- K2NiF4-type Ca2SiO4 (space group I4/mmm), +2% biaxial strain in the (100) plane: hybrid DFT (HSE06) wavenumber of the lowest-lying optical phonon at the Brillouin zone centre (negative if imaginary) 186.2 1/cm
- 1T-NbSe2 (space group P-3m1): rVV10 wavenumber of the lowest-lying optical phonon at the Brillouin zone centre (negative if imaginary) 139.9 1/cm
- B2PSb (space group P-4m2): hybrid DFT (HSE06) wavenumber of the lowest-lying optical phonon at the Brillouin zone centre (negative if imaginary) 218.9 1/cm
- Hg3As2I2 (space group C2/m), at 1 GPa: MACE-MPA-0+D3(BJ) (machine-learned potential) wavenumber of the lowest-lying optical phonon at the Brillouin zone centre (negative if imaginary) 30.04 1/cm
- intermetallic MnGa (space group Cmcm), +3.6% shear strain between [100] and [010]: HISS wavenumber of the lowest-lying optical phonon at the Brillouin zone centre (negative if imaginary) 78.23 1/cm
- lanthanum cadmium oxide (La2CdO2) (space group I4/mmm), on the lattice of La2ZnO2: DFT (r2SCAN) wavenumber of the lowest-lying optical phonon at the Brillouin zone centre (negative if imaginary) 78.64 1/cm
- Cu2Sb-type manganese aluminum germanide, -2% uniaxial strain along [001]: DFT-PBEsol wavenumber of the lowest-lying optical phonon at the Brillouin zone centre (negative if imaginary) 123.0 1/cm
- InGaPAs (space group P3m1), -1.6% biaxial strain in the (10-10) plane: DFT (r2SCAN) wavenumber of the lowest-lying optical phonon at the Brillouin zone centre (negative if imaginary) 33.81 1/cm
- scandium tin antimonide (Sc2SnSb) (space group R-3m): DFT (r2SCAN) wavenumber of the lowest-lying optical phonon at the Brillouin zone centre (negative if imaginary) 108.1 1/cm
- Ta3Nb3As3Sb2P (space group C2), -2.25% biaxial strain in the (001) plane: DFT-PBEsol wavenumber of the lowest-lying optical phonon at the Brillouin zone centre (negative if imaginary) 84.38 1/cm
- potassium gallium yttrium oxide (K2GaYO4) (space group P2/m), on the lattice of K2GaInO4: HISS+SOC wavenumber of the lowest-lying optical phonon at the Brillouin zone centre (negative if imaginary) 110.4 1/cm
- molybdenum platinum selenide (MoPtSe4) (space group P-6m2): r2SCAN+rVV10 wavenumber of the lowest-lying optical phonon at the Brillouin zone centre (negative if imaginary) 21.28 1/cm